S3Se2Y6Zn (space group C2/m) / r²SCAN / C11 142 GPa / C12 40.7 GPa / C13 57.8 GPa / C22 143 GPa / C23 58.0 GPa / C33 125 GPa
CuFrLuS3 (space group Cmcm) / r2SCAN+rVV10 / number of 5d electrons per lutetium atom in filled states 2.0 / number of 4f electrons per lutetium atom in filled states 14 / Lu 4f-band center vs. EF (occupied states) -3.90 eV / number of 3d electrons per copper atom in filled states 9.5 / Cu 3d-band center vs. EF (occupied states) -2.55 eV / number of 3p electrons per sulfur atom in filled states 4.8
Hf6Co16Ge7 (space group Fm-3m) / r²SCAN / average Bader volume per Hf atom 14.5 Å^3 / average Bader volume per Co atom 12.2 Å^3 / average Bader volume per Ge atom 13.9 Å^3
CaNi4Si6 (space group I-42m) / r²SCAN / Re(ε) at 633 nm 9.7 / dielectric loss factor ε″ at 633 nm wavelength 14
Ni3RhW (space group P21/m) / r²SCAN / ωp 2.54 eV / Fermi-surface rms average of vF 1.95 ×10⁵ m/s / resistivity–mean free path product (ρλ) 16.4 ×10⁻¹⁶ Ω m² / minimum plasma energy ħω_p 1.89 eV / Drude plasma energy (maximum over directions) 3.21 eV / product of bulk resistivity and mean free path (ρ0λ) along the optimal axis 11.2 ×10⁻¹⁶ Ω m²
BiGe3La2Pt4 (space group P-4m2) / r²SCAN / density ρ 11.8 g/cm^3
IrPdPtRh (space group R3m) / r²SCAN / density of states at the Fermi energy including spin-orbit interaction 1.22 per eV per atom
C13H9ClN4OS (space group P-1) / r2SCAN+rVV10 / electron effective mass at 3° from the a axis 2.1 m_e / electron effective mass at 3° from the normal to the ac plane 32 m_e